DFT results

3R-MoSe2 [R3m], sheet, 4 layers / PBE+D3(BJ) (remark: doubtful) / ionization potential (IP) 4.98 eV
MgPbSSe(11-20) surface [R3m, rhombohedral], 8.1 Å slab / PBE / ionization potential (IP) 5.17 eV
Mg2ZnO3(11-20) surface [P-3m1, trigonal], 6.0 Å slab / r2SCAN / ionization potential (IP) 4.96 eV
lutetium oxyfluoride(0001) surface [R-3m, rhombohedral], 12.4 Å slab / PBEsol / ionization potential (IP) 6.53 eV
Ga3AsSb2(100) surface [I-4m2, tetragonal], 10.6 Å slab / PBEsol / ionization potential (IP) 4.53 eV
cadmium chloride [R-3m, rhombohedral], nanosheet, N = 2 layers / HSE06@PBE / ionization potential (IP) 8.94 eV
CdGeN2 [R3m], (11-20) surface, 8.4 Å film / PBE / ionization potential (IP) 5.20 eV
W2MoS3Se3 [Cm, monoclinic], nanosheet, N = 2 layers / r²SCAN+D3(BJ) (remark: doubtful) / ionization potential (IP) 5.07 eV